Crystal & Method & Remark & Result \\
\hline
reaction of adsorbed SiCl with adsorbed H to give adsorbed HCl and adsorbed Si on the Si-terminated (10-12) surface of NbSi2 & harmonic transition-state theory on RPBE//rev-vdW-DF2 & - & log10 of the forward rate constant in s⁻¹ (200 °C, per site at unit coverages) -6.1; log10 of the forward rate constant in s⁻¹ (300 °C, per site at unit coverages) -2.8; log10 of the forward rate constant in s⁻¹ (400 °C, per site at unit coverages) -0.4; log10 of the backward rate constant in s⁻¹ (300 °C, per site at unit coverages) 7.7 \\
SiH3N(C(CH3)(NCH(CH3)2))(CH(CH3)2)* → SiH2N(C(CH3)(NCH(CH3)2))(CH(CH3)2)* + H* on Si-terminated CoSi2(111) & harmonic transition-state theory on rev-vdW-DF2 & this method missed its lab check on barriers & log10 of the forward rate constant in s⁻¹ (200 °C) 7.6; log10 of the forward rate constant in s⁻¹ (300 °C) 8.4; log10 of the forward rate constant in s⁻¹ (400 °C) 8.9; log10 of the backward rate constant in s⁻¹ (300 °C, per site at unit coverages) -3.6; log10 of the reaction probability per collision from the gas (300 °C) -2.7 \\
CH2OH* → CHOH* + H* step on the Al-terminated γ-TiAl(110) slab & harmonic transition-state theory on RPBE//rev-vdW-DF2 & - & log10 of the forward rate constant in s⁻¹ (200 °C) 2.1; log10 of the forward rate constant in s⁻¹ (300 °C) 4.0; log10 of the forward rate constant in s⁻¹ (400 °C) 5.3; log10 of the backward rate constant in s⁻¹ (300 °C, per site at unit coverages) 5.3 \\
COH_ads → CO_ads + H_ads on silicon-terminated NiSi2(111) & harmonic transition-state theory on RPBE//rev-vdW-DF2 & - & log10 of the forward rate constant in s⁻¹ (200 °C) 8.5; log10 of the forward rate constant in s⁻¹ (300 °C) 9.3; log10 of the forward rate constant in s⁻¹ (400 °C) 9.8; log10 of the backward rate constant in s⁻¹ (300 °C, per site at unit coverages) 0.1 \\